Within HSE06, Sr2Sn (Pnma, no. 62) is found to have a calculated direct gap E_g^dir of 0.59 eV and a calculated fundamental gap including spin–orbit effects of 0.56 eV.
Within r²SCAN, from the optical spectrum, gamma-TiAl (P4/mmm) is found to have a plasma frequency of the conduction electrons of 4.23 eV.
Within r²SCAN, Sr3LaSi8 (P-4m2, no. 115) is found to have a smallest zone-centre mode Grüneisen parameter γ_i (ω > 50 cm⁻¹) of 0.57, a Grüneisen constant of the highest-wavenumber vibration at the Brillouin zone centre of 0.81, a pressure coefficient dν/dP of the highest optical mode at Γ of 5.77 cm⁻¹ per GPa, a maximum phonon frequency ω_max at the Gamma point (no NAC) of 446 cm-1, a pressure coefficient of the highest-frequency Raman mode of 5.77 cm⁻¹ per GPa and a B (hydrostatic compression) of 63 GPa.
the InSbSe(201) surface (Pnma, no. 62) was studied in r²SCAN+rVV10, where its E_surf equals 0.41 J/m2.
Within r²SCAN+rVV10, CaCdZn2Se4 (I-4, no. 82) is found to have a shear elastic modulus of 13 GPa and an elastic modulus (E) of 36 GPa.
lanthanum gallogermanate (La3Ga5GeO14) (P3, no. 143) was studied in r²SCAN, where its ε_∞ equals 3.81, its lowest optical phonon frequency ω_opt(Γ) equals 36 cm-1, its highest Γ-point phonon frequency including LO–TO splitting equals 772 cm-1 and its average frequency of the IR-active modes equals 49 cm-1.
Sn2As2Te5 (P-3m1) was studied in HSE06, where its calculated band gap equals 0.29 eV.
Within r²SCAN, the (10-13) surface of CrN2 (P63/mmc) (no spin) is found to have an E_surf of 2.68 J/m2.
SbSe2 (C2/m, no. 12) was studied in HSE06, where its cell volume per atom equals 29.7 A^3/atom.
Within r²SCAN+rVV10, ZnIn2SnP4 (I-4) is found to have a formation energy of -0.30 eV/atom.
cadmium hydroxychloride (Cd(OH)Cl) (P63mc, no. 186) was studied in r²SCAN, where its r2SCAN electronic dielectric constant equals 3.38.
Within r²SCAN, the ordered K0.5Na0.5MgSi2O5F(001) surface (C2/m, no. 12) is found to have an E_surf of 0.23 J/m2.